Simulation summary

Task: estimate the HSE06-D3(BJ)//r²SCAN+rVV10 result for the etch step (*O)3SiF + H2O(g) → (*O)2SiF(OH) + *OH (H2O breaking the Si-O back bond) on amorphous SiO2 with an areal fluorine density of 4.1 atoms/nm² (fourfold-coordinated Si, initially 1.56 Å from F and 1.61/1.62/1.64 Å from its O neighbors, 1.62 Å bond dissociates, 1.45 nm² simulation cell) (remark: not checked against measurements; one patch of a glass that a learned potential made; one site of one small amorphous model; the surface is metastable, as it has a lower form).
Answer: reactant adsorption energy (negative if bound) -0.25 eV and E_rxn (product minus isolated reactants) -1.03 eV

Task: estimate the r²SCAN + a Boltzmann size-effect model result for CaAu2 (Imma) (monocrystalline with (010) top facet, current flow in the plane of that facet and normal to [100], zero surface specularity) (remark: not checked against measurements; its bulk resistivity comes from a calculation that missed its lab check).
Answer: film resistivity ρ at t = 5 nm, T = 295 K 24.1 micro-ohm cm, film resistivity ρ at t = 10 nm, T = 295 K 18.2 micro-ohm cm and film resistivity ρ at t = 20 nm, T = 295 K 15.1 micro-ohm cm

Task: estimate the r²SCAN+rVV10 result for a tungsten interstitial defect in ordered Mg0.5Zn0.5Se (P-4m2) (ordered alloy).
Answer: Bader charge on W for defect charge state q = +3 1.13 e, Bader charge on W for defect charge state q = +2 0.90 e, Bader charge on W for defect charge state q = +1 0.66 e, Bader charge on W for defect charge state q = 0 0.38 e and Bader charge on W for defect charge state q = -1 0.16 e

Task: estimate the RPBE//rev-vdW-DF2 result for the reaction SiH4* → SiH3* + H* on Ni/Si-terminated NiSi(111) with 1.9 dmap (1-dimethylamino-2-propoxide) per nm² preadsorbed (1.54 nm² cell, dmap: 1-dimethylamino-2-propoxide) (remark: an adsorbed state may be short-lived; the layer has a lower arrangement that the search missed).
Answer: activation energy from the adsorbed reactant 0.69 eV

Q: What does LC-ωPBE-D3(BJ)/SMD//B3LYP-D4 give for the oxidation of the Si–Ge bond in the SiGe cluster model Si(GeH3)(OH)2-GeH3 by H2O2 in aqueous solution (no supplementary explicit waters, 1 mol·L⁻¹ etchant, one-step oxidation pathway) (remark: this method missed its lab check; the change with temperature is unreliable; ωB97M-V's barriers for Ge and SiGe are far above those from measured etch rates)?
A: The log10 of the Eyring rate constant per bond (s⁻¹) at 80 °C and 1 M etchant is -11.9.

Q: What does LAK on r²SCAN geometries give for an O atom (bonded to 2 Ga and 2 Zn; to 1 Ga and 2 Zn without the defect; 3.30 Å from the defect) at interstitial H (charge +1; as a hydroxyl; nearest metals Ga at 2.3 Å, In at 2.5 Å, In at 2.5 Å, Ga at 2.6 Å and Ga at 2.8 Å) in amorphous In-Ga-Zn oxide (In:Ga:Zn = 1:4:1) (remark: such values missed their lab check; a learned potential made the glass; the sign means little, as η is near 1)?
A: The ¹⁷O quadrupolar coupling constant C_Q is -3.16 MHz.

Q: What does DD-r²SCAN give for a complex of a substitutional carbon atom and a substitutional antimony atom in diamond cubic silicon (Fd-3m) (net magnetization 1 μB (q = 0), 0 μB (q = -1))?
A: The (-/0) CTL above the VBM is 1.09 eV and the (-/0) CTL below the CBM is 0.06 eV.

Q: What does rev-vdW-DF2 give for C2H4 adsorbed on bare Cu(100) (coverage 0.99 per nm², intact) (remark: the same calculation in r2SCAN+rVV10 missed its lab check)?
A: The adsorption energy (negative if bound) is -0.55 eV.